Computed values

Task: estimate the r2SCAN+rVV10 result for Sn2Si2O7 (space group P-1).
Answer: shear modulus 54 GPa and modulus of elasticity 138 GPa

Task: estimate the r2SCAN with the coupling to phonons result for S3Sc4 (space group R-3m) (spin-orbit: if heavy).
Answer: r2SCAN electronic specific heat coefficient γ, including any spin-orbit correction 9.68 mJ/(mol K²)

Task: estimate the DFT-r2SCAN result for CaGa2O4 (space group P21/m).
Answer: largest principal value of the r2SCAN BTE lattice thermal conductivity tensor at 300 K 12.07 W/m-K

Task: estimate the DFT-r2SCAN result for C4CaCr4 (space group I4/m).
Answer: shear modulus 99 GPa and modulus of elasticity 253 GPa

Q: What does DFT-r2SCAN give for CdGeLi2 (space group Fm-3m)?
A: The computed E_g is 0.0 eV.

Task: estimate the DFT-r2SCAN result for BiS2Sc4 (space group R-3m).
Answer: atomic volume 21 Å³ per atom

Task: estimate the time-dependent r2SCAN result for CaLiPb (space group P-6m2).
Answer: main EELS peak energy (TDDFT) 11.7 eV

Task: estimate the r2SCAN+D4 result for Bi2SbTe3 (space group P-3m1).
Answer: net magnetic moment μ 0.0 μ_B/atom

Q: What does DFT-r2SCAN give for N3TiZr2 (space group Immm)?
A: The crystal density is 6.68 g/cc, the formation energy with respect to competing phases is 64 meV per atom, the E_coh is 6.95 eV per atom and the density of states at the Fermi level is 0.38 per eV per atom.

Task: estimate the DFT-HSE06 result for Mg2N2Zn (space group I4/mmm).
Answer: computed min. direct gap 1.43 eV

Q: What does G₀W₀@r2SCAN (with r2SCAN's spin-orbit coupling added) give for AsGePZn (space group I212121)?
A: The computed lowest direct G₀W₀ quasiparticle gap including SOC is 1.72 eV and the computed E_g,dir − E_g (G0W0+SOC) is 0.04 eV.

Task: estimate the DFT-r2SCAN result for GeSi3Ti2 (space group Pmmn).
Answer: crystal density 4.77 g/cc, formation energy with respect to competing phases 38 meV per atom, E_coh 5.04 eV per atom and density of states at the Fermi level 0.22 per eV per atom